Within hybrid DFT (HSE06), MgCuP (No. 129) (remark: doubtful: it includes the strain energy of another functional's geometry) is found to have a relative energy vs. the F-43m polymorph of -21.07 meV per atom. Within HSE12, CuInSn (P4/nmm) (remark: doubtful: it includes the strain energy of another functional's geometry) is found to have a relative energy vs. the F-43m polymorph of 13.35 meV per atom.